Computed values

[r2SCAN+D3(BJ)] triclinic C₄H₆O₂Se₂ (P1̄, triclinic): calculated band gap = 2.00 eV
[DFT (PBEsol)] trigonal Co₂AuCu₂In (P3m1, trigonal): lattice parameter a = 4.206 Å, c lattice constant = 5.235 Å, density ρ = 11.53 g/cm3, average nearest-neighbor distance = 2.547 Å, shortest bond length from Co to its first coordination sphere = 2.539 Å, longest center-to-vertex distance in the Co coordination polyhedron = 2.970 Å
[rev-vdW-DF2] hexagonal TiFeIr₆ (P6̄m2, hexagonal) (remark: not the ground state): density of states within about 0.2 eV of the Fermi energy = 0.817 states/eV per atom, DOS spin polarization near EF = 30.74 %, maximum local spin moment = 2.166 μ_B
[mTASK] orthorhombic Ag₂CuF₄ (Cmce, orthorhombic), +1% isotropic strain within the (001) plane: calculated band gap = 1.53 eV